Simulation summary

compound, space group, theory, remark, magnetization M [μ_B/atom]
Mg2Pd2H, Cmce, DFT-r2SCAN, -, 0.00
Zr2GeO6, P42/nmc, DFT-r2SCAN, -, 0.00
SrFe5OsO11, P-3m1, r²SCAN+U, -, 0.39
ScIr6SnB, F-43m, DFT-r2SCAN, -, 0.00
BiRhRuO6, P2/c, r²SCAN+rVV10, -, 0.00
SrSc3As3, P4/mmm, DFT-r2SCAN, the magnetic order is undecided, 0.01
BeAl2Ge2As4, P-4, r²SCAN+rVV10, -, 0.00
SnC, P-3m1, r²SCAN+rVV10, -, 0.00